ωB97M-V//PBE0-D3(BJ) gives the gas-phase reaction InMe2(NiPr2) → InMe2(NHiPr) + propene (remark: not checked against measurements) a ΔH‡_298K for a single step of 269.6 kJ/mol, a one-step Gibbs energy of the transition state relative to the reactants at 298 K and 1 bar of 270 kJ/mol, a one-step Gibbs energy of the transition state relative to the reactants at 500 K and 1 bar of 269 kJ/mol and a one-step Gibbs energy of the transition state relative to the reactants at 700 K and 1 bar of 269 kJ/mol.
ωB97M(2)//PBE0-D3(BJ) gives the gas-phase reaction BiH2(NiPr2) → BiH + HNiPr2 (remark: not checked against measurements; the products need a change of spin) a ΔH‡_298K for a single step of 127.6 kJ/mol.
PW6B95-D3(BJ)//ωB97X-D3(BJ) predicts that the gas-phase abstraction RhCl(CO)2 + CH3 → Rh(CO)2 + CH3Cl (remark: the same calculation in ωB97M-V missed its lab check on activation energies) has an activation enthalpy ΔH‡ at 298 K for the doublet pathway from isolated reactants of 20.9 kJ/mol.
ωB97M-V//ωB97X-D3(BJ) predicts that the gas-phase silylation MoO2Br2 + SiHCl3 → MoO2(SiCl3)Br + HBr (remark: not checked against measurements) has an enthalpy barrier at 298 K with respect to the free reactants on the singlet potential energy surface of 175.1 kJ/mol.
CCSD(T)//PBE0-D3(BJ) predicts that the gas-phase reaction AlH2Et → AlH3 + C2H4 (remark: the same calculation in ωB97M-V missed its lab check) has a ΔH‡_298K for a single step of 122.2 kJ/mol.
ωB97M(2)//PBE0-D3(BJ) gives the gas-phase reaction Zr(OtBu)4 + H2S → Zr(OtBu)3(SH) + tBuOH (remark: not checked against measurements; the saddle lies below the separated products; the barrier from the reactants' complex may be much higher) a H_TS − ΣH(separated reactants) at 298 K, one step of 7.7 kJ/mol.
ωB97M(2)//ωB97M-V predicts that the gas-phase reaction Si(CH3)3(OC(CF3)(CHC(CF3)(O))) → Hhfac + Si(CH2)(CH3)2 (Hhfac: hexafluoroacetylacetone (enol)) (remark: the same calculation in ωB97M-V missed its lab check on main-group barriers) has an activation enthalpy ΔH‡ at 298 K, one step of 298.6 kJ/mol.
PBE0-D3(BJ) gives the gas-phase reaction Ge(tBu)Cl3 → GeHCl3 + Me2C=CH2 (remark: not checked against measurements) a ΔH‡_298K for a single step of 349.7 kJ/mol and a Δ‡S (one step, 298 K, 1 bar) of 1 J/(mol K).
PW6B95-D3(BJ)//ωB97X-D3(BJ) predicts that the gas-phase reaction MoCl5 + HOSiH2OSiH2OH → Mo(OSiH2OSiH2OH)Cl4 + HCl (second reactant: a molecular model of a pair of neighbouring silanols; surface modeled: silica) (remark: not checked against measurements; a proton relay through the neighboring OH wasn't searched, and can be far lower) has an activation enthalpy ΔH‡ at 298 K for the doublet pathway from isolated reactants of -8.5 kJ/mol.
ωB97M(2)//PBE0-D3(BJ) predicts that the gas-phase reaction SbH2(vinyl) → SbH3 + C2H2 (remark: not checked against measurements) has a ΔH‡_298K for a single step of 318.3 kJ/mol.
ωB97M-V//PBE0-D3(BJ) in PySCF predicts that the gas-phase reaction BH2OH → BHO + H2 (remark: this method missed its lab check on main-group barriers) has an activation enthalpy ΔH‡ at 298 K, one step of 234.5 kJ/mol.
ωB97M-V//PBE0-D3(BJ) predicts that the gas-phase reaction Te(OEt)2 → TeH(OEt) + MeCHO (remark: not checked against measurements) has a ΔH‡_298K for a single step of 187.9 kJ/mol, a one-step Gibbs energy of the transition state relative to the reactants at 298 K and 1 bar of 187 kJ/mol, a one-step Gibbs energy of the transition state relative to the reactants at 500 K and 1 bar of 187 kJ/mol and a one-step Gibbs energy of the transition state relative to the reactants at 700 K and 1 bar of 186 kJ/mol.
PBE0-D3(BJ)//ωB97X-D3(BJ) gives the gas-phase reaction CH3CH2SH + cyclo[NHSiH2NHSiH2] → CH3CH2SSiH2NHSiH2NH2 (second reactant: a molecular model of a silazane ring of two Si; surface modeled: silicon nitride) (remark: not checked against measurements; a structure keeps a stray imaginary mode) an enthalpy barrier at 298 K with respect to the free reactants on the singlet potential energy surface of 68.2 kJ/mol.
r2SCAN-D4//PBE0-D3(BJ) predicts that the gas-phase reaction AlMe2(iBu) → AlHMe2 + Me2C=CH2 (remark: the same calculation in ωB97M-V missed its lab check; the saddle lies below the separated products) has a ΔH‡_298K for a single step of 85.7 kJ/mol.
CCSD(T)//PBE0-D3(BJ) gives the gas-phase reaction Al(N(CH3)2)F2 → AlHF2 + CH3NCH2 (remark: the same calculation in ωB97M-V missed its lab check on main-group barriers; the saddle lies below the separated products) an activation enthalpy ΔH‡ at 298 K, one step of 166.6 kJ/mol.
CCSD(T)//PBE0-D3(BJ) gives the gas-phase reaction SiCl3CH3 → SiCl2CH2 + HCl (remark: the same calculation in ωB97M-V missed its lab check on main-group barriers) an activation enthalpy ΔH‡ at 298 K, one step of 345.1 kJ/mol.
ωB97M-V//ωB97X-D3(BJ) predicts that the gas-phase protolysis Ni(tmeda)Cl2 + HI → Ni(tmeda)ClI + HCl (tmeda: tetramethylethylenediamine) (remark: this method missed its lab check on activation energies) has a transition-state enthalpy relative to the separated reactants at 298 K for the triplet pathway of -4.8 kJ/mol.
ωB97M-V//ωB97X-D3(BJ) gives the protonolysis reaction MoCl5(g) + HI(g) → MoCl4I(g) + HCl(g) (remark: this method missed its lab check on activation energies) an activation enthalpy ΔH‡ at 298 K for the doublet pathway from isolated reactants of 28.2 kJ/mol.
r2SCAN-D4//ωB97X-D3(BJ) predicts that the gas-phase abstraction Ru(cymene)(chd) + H → Ru(cyclo[C(CH(CH3)2)CHCHC(CH2)CHCH])(chd) + H2 (chd: 1,3-cyclohexadiene, cymene: p-cymene) (remark: the same calculation in ωB97M-V missed its lab check on activation energies) has an activation enthalpy ΔH‡ at 298 K for the doublet pathway from isolated reactants of -9.6 kJ/mol.
rev-vdW-DF2//PBE0-D3(BJ) gives the gas-phase reaction SiCl3OCH(CH2N(CH3)2)(CH3) → CH3N(CH3)CH2CHCH2 + SiCl3OH (remark: the same calculation in ωB97M-V missed its lab check on main-group barriers) an activation enthalpy ΔH‡ at 298 K, one step of 194.1 kJ/mol.
ωB97M(2)//PBE0-D3(BJ) gives the gas-phase reaction Rh(EtCp)(cod) → RhH(cod) + cyclo[C(CHCH3)CHCHCHCH] (cod: 1,5-cyclooctadiene) (remark: the same calculation in ωB97M-V missed its lab check on main-group barriers; the saddle lies below the separated products) an activation enthalpy ΔH‡ at 298 K, one step of 339.3 kJ/mol.
ωB97M-V//PBE0-D3(BJ) predicts that the gas-phase reaction Ba(Me-amd)2 + H2O → Ba(OH)(Me-amd) + HMe-amd (Me-amd: N,N'-dimethylacetamidinato) (remark: not checked against measurements; the saddle lies below the separated products; the reactants first form a complex; the barrier from the reactants' complex may be much higher) has a H_TS − ΣH(separated reactants) at 298 K, one step of -71.6 kJ/mol, a one-step Gibbs free energy barrier at 298 K and 1 bar relative to the separated reactants of -26 kJ/mol, a one-step Gibbs free energy barrier at 500 K and 1 bar relative to the separated reactants of 6 kJ/mol and a one-step Gibbs free energy barrier at 700 K and 1 bar relative to the separated reactants of 38 kJ/mol.
r2SCAN-D4//PBE0-D3(BJ) gives the gas-phase reaction Ti(OMe)4 + H2O → Ti(OH)(OMe)3 + MeOH (remark: not checked against measurements; the saddle lies below the separated products; the barrier from the reactants' complex may be much higher) a H_TS − ΣH(separated reactants) at 298 K, one step of -3.5 kJ/mol.
CCSD(T)//PBE0-D3(BJ) predicts that the gas-phase reaction Zr(nPr)(OMe)3 → ZrH(OMe)3 + propene (remark: not checked against measurements) has a ΔH‡_298K for a single step of 129.2 kJ/mol.
r2SCAN-D4//ωB97X-D3(BJ) gives the gas-phase reaction WCl5 + SiH(OSiH3)3 → WHCl4 + SiCl(OSiH3)3 (second reactant: a molecular model of a hydride; surface modeled: silica) (remark: not checked against measurements; strong spin-orbit coupling is left out) an activation enthalpy ΔH‡ at 298 K for the doublet pathway from isolated reactants of 40.8 kJ/mol.
r2SCAN-D4//ωB97X-D3(BJ) gives the gas-phase reaction HfCp2Cl2 + C6H5OH → Hf(OC6H5)Cp2Cl + HCl (second reactant: a molecular model of a phenolic hydroxyl; surface modeled: an oxidised carbon mask, or a resist) (remark: not checked against measurements; the saddle lies below the separated products) an enthalpy barrier at 298 K with respect to the free reactants on the singlet potential energy surface of 17.5 kJ/mol.
ωB97M-V//PBE0-D3(BJ) predicts that the gas-phase reaction Ru(acac)3 + NH3 → Ru(NH2)(acac)2 + Hacac (acac: acetylacetonato) (remark: not checked against measurements; the saddle lies below the separated products; a lower saddle may have been missed; the barrier from the reactants' complex may be much higher) has a H_TS − ΣH(separated reactants) at 298 K, one step of 105.0 kJ/mol, a one-step Gibbs free energy barrier at 298 K and 1 bar relative to the separated reactants of 148 kJ/mol, a one-step Gibbs free energy barrier at 500 K and 1 bar relative to the separated reactants of 178 kJ/mol and a one-step Gibbs free energy barrier at 700 K and 1 bar relative to the separated reactants of 208 kJ/mol.
CCSD(T)//PBE0-D3(BJ) gives the gas-phase reaction Sn(acac)2 + H2O → Sn(OH)(acac) + Hacac (acac: acetylacetonato) (remark: not checked against measurements; the barrier from the reactants' complex may be much higher) a H_TS − ΣH(separated reactants) at 298 K, one step of 66.2 kJ/mol.
PBE0-D3(BJ) gives the gas-phase reaction Ti(CH3)2Cp2 → Ti(CH2)Cp2 + CH4 (remark: the same calculation in ωB97M-V missed its lab check on main-group barriers) an activation enthalpy ΔH‡ at 298 K, one step of 122.6 kJ/mol and a ΔS‡ at 298 K and 1 bar for one step of -18 J/(mol K).
PW6B95-D3(BJ)//ωB97X-D3(BJ) gives the gas-phase ligand-exchange reaction SiH2Cl2 + BH3 → SiH3Cl + BH2Cl (remark: not checked against measurements) an enthalpy barrier at 298 K with respect to the free reactants on the singlet potential energy surface of 26.9 kJ/mol.
ωB97M(2)//PBE0-D3(BJ) predicts that the gas-phase reaction Co(iPr-amd)3 + H2O → Co(OH)(iPr-amd)2 + HiPr-amd (iPr-amd: N,N'-diisopropylacetamidinato) (remark: not checked against measurements; the saddle lies below the separated products; the products need a change of spin; the barrier from the reactants' complex may be much higher) has a H_TS − ΣH(separated reactants) at 298 K, one step of 93.6 kJ/mol.
ωB97M(2)//PBE0-D3(BJ) gives the gas-phase reaction VBr4 + H2O → VBr3(OH) + HBr (remark: not checked against measurements; the barrier from the reactants' complex may be much higher) a H_TS − ΣH(separated reactants) at 298 K, one step of 58.7 kJ/mol.